First-principles data

ScPt5Sb (P4/mmm) / r2SCAN / cell volume per atom: 17.3 Å^3/atom
Ca3Au2Sn4 (C2/m) / r2SCAN / cell volume per atom: 25.4 Å^3/atom
Ba4PdTi2O10 (Cmce) / r2SCAN / cell volume per atom: 14.9 Å^3/atom
HfMo7 (Im-3m) / r2SCAN / cell volume per atom: 16.1 Å^3/atom